Formula  Space group  System  Method  Result
CsInSi7Te12  P1  -  DFT-PBEsol  crystal density 3.39 g/cm^3; signed distance to the hull of all other phases (positive above) 45 meV/atom
Ca2Mg2Zn15  R-3m  -  DFT-r2SCAN  mean atomic volume 16.4 A^3/atom
Cs8SnSb4  Fd-3m  temperature: 300  Boltzmann equation in r2SCAN  lattice thermal conductivity (κxx + κyy + κzz)/3 at room temperature in r2SCAN 0.36 W m⁻¹ K⁻¹; smallest principal value of the lattice thermal conductivity tensor at room temperature from the Boltzmann transport equation with r²SCAN 0.36 W m⁻¹ K⁻¹; ratio of κL in the most conductive direction to that in the least conductive at room temperature (Boltzmann transport, r²SCAN) 1.00; r2SCAN Boltzmann-equation mean phonon linewidth relative to frequency at room temperature 4.50 %; proportion of κL due to wave-like phonon tunnelling at room temperature (Boltzmann equation, r2SCAN) 21.00 %
Cu2PdO3  Cccm  -  harmonic phonons (r2SCAN+U, with PBEsol+U's Born charges)  softest zone-centre optic mode frequency (r²SCAN+U, negative when imaginary) 124 cm-1; highest Γ-point phonon frequency without LO-TO splitting (r2SCAN+U) 652 cm-1; wavenumber of the softest cell-doubling mode from r²SCAN+U (negative when imaginary) 49 cm-1; frequency of the most unstable phonon mode from r²SCAN+U (negative, or 0 if all modes are stable) 0 cm-1; phonon ω_max (r2SCAN+U) 656 cm-1; mean phonon wavenumber at the r²SCAN+U level 348 cm-1
germanium(IV) selenide  P21/c  -  HSE06 with spin-orbit coupling  Eg,dir − Eg (HSE06+SOC) 0.46 eV; spin–orbit lowering of the HSE06 gap Eg 0.08 eV
HfZrN2  P63/mmc  -  DFT-r2SCAN  mean atomic volume 11.8 A^3/atom
GaVO4  P3121  -  DFT-HSE06  calculated VBM–CBM gap 5.10 eV
K2NiF5  Pnma  -  r2SCAN+U  mean atomic volume 14.1 A^3/atom
Lu2I5Cl  F222  -  DFT-HSE06  calculated VBM–CBM gap 3.93 eV
Sr2HgS3  I4/mmm  -  r2SCAN+rVV10  crystal density 5.18 g/cm^3; signed distance to the hull of all other phases (positive above) 114 meV/atom; cohesive energy 3.94 eV atom⁻¹
TiV2O7  Pa-3  -  r2SCAN+U  mean atomic volume 15.8 A^3/atom
Li4CuAgSb2  P-4m2  -  r2SCAN+rVV10  shear modulus of elasticity 33 GPa; E-modulus 82 GPa